r2SCAN predicts that palladium diffusion along the coincidence-site-lattice interface between iridium (111) and titanium-terminated TiN(111) (16:13 coincidence cell, rotation angle 13.9°, TiN strained by 0.8% and 0.8%) (remark: this method missed its lab check; an idealized interface; metastable, as the host can rebuild around the defect) has a vacancy-mediated migration barrier of substitutional Pd on Ir sites along [-101], as an Pd–vacancy pair of 2.50 eV and a vacancy-mediated migration barrier of substitutional Pd on Ir sites along [1-21], as an Pd–vacancy pair of 2.50 eV.